Calculated properties

compound	space group	theory	remark	result
HgZn3S3Se	R3m	Stillinger-Weber (force field)	without LO-TO splitting	ω_max(Γ) 445 cm⁻¹
RhSbSe	P213	r2SCAN	-	ΔHf -0.6 eV per atom
LiNbO3-type zinc metatitanate	-	PBEsol	without LO-TO splitting	ω_max(Γ) 767 cm⁻¹
Ba2Ag6AlGa3	P-6m2	HSE06	-	computed bandgap 0.0 eV